DFT results

According to r2SCAN on HSE06 geometries, a pair made of a boron dopant on an aluminum site and a calcium dopant on an aluminum site in aluminium nitride (charge 0, spin 1/2, about Cs symmetry, nucleus: Al with 4 N at 1.82 to 1.91 Å, 1.91 Å from the atom with the most spin, mean of 2 alike) (remark: the isotropic part lacks core polarization) has an isotropic ²⁷Al hyperfine coupling a of -26.7 MHz and an axial ²⁷Al hyperfine coupling b (A∥ = a + 2b) of 0.97 MHz. According to harmonic transition-state theory on RPBE//rev-vdW-DF2, the reaction Ru(PhEt)(chd)* → Ru(cyclo[C(CH2CH2)CHCHCHCHCH])(chd)* + H* on Ru(10-15) precovered with 5.9 NH per nm² (1.69 nm² cell, PhEt: ethylbenzene, chd: 1,3-cyclohexadiene) (remark: the layer rearranges into a higher form than its reference, and a lower one may exist; the search may have missed a lower arrangement of the layer; may be too fast, as any rise to the separated fragments isn't counted) has a log10 of the reaction probability per collision from the gas (300 °C, if the layer doesn't block it) of -22.0. At the DD-r2SCAN level, a vacancy of La in rhombohedral LaAlO3 [R-3c] (net spin 3 μB at charge 0 and 2 μB at charge -1) (remark: the spin is unsure; from an extrapolated curve; such barriers missed their lab check, and real ones can be far lower) shows a classical capture barrier from the configuration-coordinate curves (hole capture at charge -1) of 0.00 eV and a Marcus capture barrier (hole capture at charge -1) of 0.01 eV. According to RPBE, one adsorbed Ti atom on an Re(0001) substrate (remark: the same calculation in r2SCAN+rVV10 missed its lab check on metal adatoms) has an adsorption energy from the free atom (negative if bound) of -4.985 eV. At the r2SCAN with HSE06 band edges level, As on In's site in InAlP2 [P-4m2] (in the growth that favours it most, with chemical potentials relative to the elements of -0.02 eV for As and -0.76 eV for In) (remark: not checked against measurements) shows a formation energy with Fermi level at valence band top (charge +2) of -0.09 eV, a formation energy with Fermi level at valence band top (charge +1) of 0.53 eV, a formation energy with Fermi level at valence band top (charge 0) of 1.59 eV, a formation energy with Fermi level at valence band top (charge -1) of 3.71 eV, a formation energy with Fermi level at valence band top (charge -2) of 5.91 eV and a formation energy with Fermi level in mid gap of 1.59 eV. At the r2SCAN+rVV10//rev-vdW-DF2 level, decomposition of adsorbed HCOOH to adsorbed HCO and adsorbed OH on Mo(321) with 10.8 preadsorbed F atoms per nm² (1.11 nm² surface supercell) (remark: not checked against measurements; the layer rearranges into a higher form than its reference, and a lower one may exist) shows a reaction energy (each species adsorbed separately) of -1.11 eV. According to r²SCAN, a pair made of a zirconium dopant on a silicon site and interstitial oxygen in alpha-quartz silicon(IV) oxide (lowest-energy configuration for each charge state) (remark: depends on the cell's size; not checked against measurements) has a pressure coefficient of the transition level's height above the valence band (-1/-2) of 40 meV/GPa and a pressure coefficient of the transition level's depth below the conduction band (-1/-2) of 53 meV/GPa. At the r²SCAN level, a pair made of an aluminum dopant on a silicon site and a silicon-on-nitrogen antisite in β-trisilicon tetranitride [#176] (lowest-energy configuration for each charge state) (remark: the pair may not be bound; not checked against measurements) shows a lowest principal value of the elastic dipole (positive if it expands the crystal) (charge 0) of 13.0 eV, a middle principal value of the elastic dipole (positive if it expands the crystal) (charge 0) of 35.9 eV and a highest principal value of the elastic dipole (positive if it expands the crystal) (charge 0) of 40.6 eV. According to rev-vdW-DF2, the Sc_Si defect 3.1 Å beneath the Ni-terminated (100) surface of δ-Ni2Si (b < a < c setting) (remark: this method missed its lab check on pure metals; run without spin, though it may be magnetic; metastable, as a structure with a displaced host atom lies lower) has a segregation energy (from the like site 3.5 Å deep, negative if this site is favored) of -0.01 eV. At the RPBE level, Pd-for-Cu substitution at the Σ5 (310)[001] STGB of θ-CuAl2 (areal solute density 1/0.91 nm⁻²) (remark: not checked against measurements) shows a Rice-Wang change in the work of separation per solute atom (negative if embrittling) (solute left where the cleavage finds it) of 0.17 eV. At the r²SCAN level, a pair made of a substitutional boron atom and an interstitial fluorine atom in germanium (at the measured lattice, charge 0, Cs symmetry, local vibrational mode: the 3rd highest of 4) shows a share of the mode's kinetic energy (on the defect's B) of 0.93, a share of the mode's kinetic energy (on a Ge 2.14 Å from the defect's B) of 0.04 and an angle of the motion from a ⟨100⟩ direction (for the defect's B) of 27 degrees. According to PBEsol ΔSCF on HSE06 geometries, an N atom (bonded to 3 Si at 1.79 to 1.82 Å; 2.3 Å from the defect's centre; 4.8 Å into the amorphous Si3N4 from the interface at the Ga face (0001) of GaN) at an N vacancy (charge +1; 3.7 Å into the amorphous Si3N4 from the interface at the Ga face (0001) of GaN) in a stack of slab of GaN with Si3N4-covered polar faces (remark: atoms' shifts narrowly missed their lab check; one small model of the interface; includes a wider rearrangement of the stack; a lower structure may be missing; includes this model's interface dipole) has a core-level N 1s binding-energy shift (relative to the mean line inside the GaN without the defect) of 0.62 eV, an initial-state part of the N 1s shift (relative to the mean line inside the GaN without the defect) of 0.06 eV and a final-state (screening) part of the N 1s shift (relative to the mean line inside the GaN without the defect) of 0.56 eV. According to DD-r2SCAN, C on As's site next to Si on B's site in cubic BAs [F-43m] (in its lowest form at each charge) (remark: not checked against measurements) has a lowest principal value of the elastic dipole (positive if it expands the crystal) (charge 0) of -4.8 eV, a middle principal value of the elastic dipole (positive if it expands the crystal) (charge 0) of -4.8 eV and a highest principal value of the elastic dipole (positive if it expands the crystal) (charge 0) of -3.3 eV. At the PBEsol on HSE06 geometries level, interstitial H (charge +1; 1.4 Å into the amorphous Hf0.5Zr0.5O2 from the SiO2/Hf0.5Zr0.5O2 interface nearest the channel's lower face; nearest its centre are H at 0.0 Å, O at 1.0 Å and O at 1.9 Å) in a stack of Si(001)/SiO2/Hf0.5Zr0.5O2 stack (remark: atoms' shifts narrowly missed their lab check; one small model of the interface) shows an initial-state Zr 3d binding-energy shift caused by the defect (one atom 2.8 Å from the defect's centre) of 0.05 eV, an initial-state O 1s binding-energy shift caused by the defect (one atom 2.9 Å from the defect's centre) of 0.01 eV, an initial-state Si 2p binding-energy shift caused by the defect (one atom 3.1 Å from the defect's centre) of 0.28 eV, an initial-state O 1s binding-energy shift caused by the defect (mean over 2 atoms 3.2 Å from the defect's centre, the lower in value of 2 sorts there) of 0.02 eV, an initial-state O 1s binding-energy shift caused by the defect (mean over 2 atoms 3.2 Å from the defect's centre, the higher in value of 2 sorts there) of 0.16 eV and an initial-state O 1s binding-energy shift caused by the defect (mean over 2 atoms 3.5 Å from the defect's centre) of -0.11 eV. According to LAK on r2SCAN geometries, an In atom (neighbours O at 2.05, 2.09, 2.11, 2.16 and 2.24 Å; nearest metal In at 3.13 Å; 3.68 Å from the defect) at an O vacancy (charge +2; the missing O was bonded to 3 In and 1 Ga; nearest metals Ga at 2.0 Å, In at 2.3 Å, In at 2.4 Å, In at 2.9 Å and In at 3.5 Å) in non-crystalline In–Ga–Zn oxide with [In]:[Ga]:[Zn] = 10:1:1 (remark: such values missed their lab check, which had only other elements; a learned potential made the glass; includes a lasting rearrangement of the glass) has a quadrupole coupling C_Q of ¹¹⁵In of 269 MHz and a field-gradient asymmetry η of 0.64. At the HSE06+D3(BJ) level, tungsten on the hafnium site near the a-HfO2/1L-WSe2 interface (site in the amorphous HfO2 film, 1.8 Å off interface 1, CN = 5 (O)) (remark: one site in one model; one charge is only metastable; includes a wider rearrangement of the stack; not converged with the cell's size; this method missed its lab check; includes rebonding) shows a vertical level above valence band of monolayer WSe2 (charge -1 to 0) of -0.23 eV, a relaxation energy after the vertical transition (charge -1 to 0) of 2.06 eV and a mass-weighted displacement ΔQ between the charge states (0/-1) of 28.7 amu^½ Å.